DFT results

At the B1WC level, monoclinic In8Al2As8BiSb [Pm, #6] (remark: doubtful: it includes the strain energy of another functional's geometry) shows an alloy formation enthalpy from the R3m parent compounds In4AlAs4Sb and In4AlAs4Bi of 4.017 meV atom⁻¹.